Computed values

crystal & space group & system & theory & remark & smallest-magnitude principal value of the ⁹¹Zr hyperfine tensor [MHz] & ⁹¹Zr principal hyperfine coupling constant of intermediate magnitude [MHz] & zirconium-91 principal hyperfine coupling (largest in magnitude) [MHz] \\
\hline
monoclinic ZrO2 & P21/c & Sc on Zr's site, charge +1, spin 1, about C1 symmetry, nucleus: Zr with 7 O at 2.06 to 2.25 Å, 2.19 Å from the atom with the most spin & HSE06 & a lower, rearranged state exists; the isotropic part is numerically unsure by about 3 MHz; the isotropic part lacks core polarization & 4.89 & 5.16 & 5.97 \\